rhombohedral LiVSe₂ (R3m), Sn substitutional on vanadium (Sn_V), on 1 of 7 sublattice sites / HSE06 / calculated largest energy gap near the Fermi level 0.422 eV / calculated energy gap between occupied and unoccupied states 0.422 eV / M_tot per cell 11 μB / max. atomic spin moment ms 2.034 μB